Calculations on an O atom (bonded to 2 In, 1 Ga and 1 Zn at 1.93 to 2.25 Å) in amorphous InGaZnO₄ (undefected host, quenched structure no. 4) with HSE06 on r²SCAN geometries (remark: such values missed their lab check; a learned potential made the glass) yield a quadrupole coupling C_Q of ¹⁷O of 2.43 MHz.
With r²SCAN+rVV10//rev-vdW-DF2, we obtain for the reaction Ni(CH2CHCH2)* → Ni(CH2CHCH)* + H* on Al/Ni-terminated NiAl(110) (remark: this method puts whole depositions too far uphill) a reaction energy (each species adsorbed separately) of 0.41 eV.
Calculations on a surface Si atom (bonded to 4 Ni and Si, and to O of the adsorbate; 0.1 Å above the adsorbate-free surface's top heavy atom) beside reacted N2O (split into N2 (on Ni) and O (on Si)) on clean NiSi(010) (Pnma setting, b the shortest axis) (0.89 nm⁻² coverage) with r²SCAN+rVV10 (remark: the thin slab distorts; the surface is metastable, as it has a lower form; other products may be lower) yield a shortest bond length Si-Ni of 2.29 Å, a longest bond length Si-Ni of 2.42 Å, a bond length Si-Si of 2.48 Å and a bond length Si-O (to the adsorbate) of 1.70 Å.
With PBEsol, we obtain for rutile TiO2 with 2 Sc for Ti and 2 interstitial H in 8 formula units (lowest arrangement found, stress-free, space group P1, the ideal rutile cell's axes a ≤ b, single domain at 0 K and fixed strain) (remark: the same calculation in r2SCAN+rVV10 missed its lab check; undoped rutile TiO2 comes out much too soft) a mean static permittivity of 44.6, a static permittivity along a of 43.0, a static permittivity along b of 43.4 and a static permittivity along c of 47.3.
Calculations on a surface O atom (bonded to 2 Ir; level with the surface's top heavy atom; one of 6 alike) of bare, unpassivated (110) IrO₂ with r²SCAN ΔSCF on r²SCAN+rVV10 geometries (remark: its lab check passed, but had no case like this; the thin slab distorts) yield a core-level O 1s binding energy (from the Fermi level, calibrated to one measured line) of 528.29 eV, a core-level O 1s binding-energy shift (relative to the substrate's own line) of -1.79 eV, an initial-state part of the O 1s shift (relative to the substrate's own line) of -1.21 eV and a final-state (screening) part of the O 1s shift (relative to the substrate's own line) of -0.58 eV.
Calculations on a Cl atom (bonded to Ge; accepting an H bond from O; one of 2 alike) of intact adsorbed GeCl2 on low-cristobalite SiO₂ (101) facet terminated by single silanols at 4.9/nm² (0.61 nm⁻² coverage) with r²SCAN ΔSCF on r²SCAN+rVV10 geometries (remark: its lab check passed, but had no case like this) yield a core-level Cl 2p3/2 binding energy (from the vacuum level of the adsorbate-free surface, calibrated to one measured line) of 204.59 eV.
With PBEsol on r²SCAN geometries, we obtain for vacancy-mediated migration of Ti in CoSi₂ (space group Fm3̄m) (substitutional on the Co site, paired with V_Co) (remark: not checked against measurements) a solute-vacancy binding energy (positive if they attract) of 1.37 eV.
With r²SCAN-D4//ωB97X-D3(BJ), we obtain for the gas-phase EI fragmentation pathway H₃PO₄ + e⁻ → [PO(OH)₂]⁺ + OH + 2e⁻ (parent molecule: phosphoric acid) (remark: not checked against measurements) a thermochemical threshold energy at 0 K of 13.06 eV.
With HSE06 on r²SCAN geometries, we obtain for an O atom (bonded to 3 In at 2.12 to 2.15 Å) in amorphous indium gallium zinc oxide with an atomic ratio of In:Ga:Zn = 10:1:1 (undefected host, quenched structure no. 4) (remark: such values missed their lab check; a learned potential made the glass) a quadrupole coupling C_Q of ¹⁷O of 5.55 MHz.
Calculations on the tetragonal (P42/nmc) phase of ZrO₂ doped with Sr on 3.12% of cation sites, with 1.56% of the O sites vacant for charge compensation (in-plane lattice fixed to the polar phase's (001) plane at 0% biaxial strain, most stable orientation of this phase, one Zr₃₁SrO₆₃ special quasirandom structure) with r²SCAN+rVV10 yield a mean Born effective charge of Sr of 2.63 e, a mean Born effective charge of Zr of 5.40 e and a mean Born effective charge of O of -2.70 e.
Calculations on the breaking of the silicon-silicon bond in SiH(SiH₃)₂-SiH₃ (a molecular model of silicon) by the HF₂⁻ ion in water (plus 3 explicit H2O, etchant conc. 1 M, proceeding associatively) with LC-ωPBE-D3(BJ)/SMD//B3LYP-D4 (remark: this method missed its lab check) yield a Gibbs energy of the reactant complex relative to the separated reactants (25 °C) of 31.5 kJ/mol, a Gibbs energy of the first transition state relative to the separated reactants (Si-F forms and 2 H transfers, 25 °C) of 79.9 kJ/mol, a Gibbs energy of the intermediate relative to the separated reactants (adduct, 25 °C) of 77.5 kJ/mol, a Gibbs energy of the second transition state relative to the separated reactants (Si-Si breaks and H transfer, 25 °C) of 127.4 kJ/mol and a Gibbs energy of the product complex relative to the separated reactants (25 °C) of -31.6 kJ/mol.
Calculations on gaseous SeH(NHtBu) with PBE0-D3(BJ) yield a Se-H distance (centre to ligand) of 1.483 Å, a Se-N distance (centre to ligand) of 1.836 Å, an intrinsic atomic orbital charge on the central Se of 0.15 e and a Bader charge on the central Se of 0.45 e.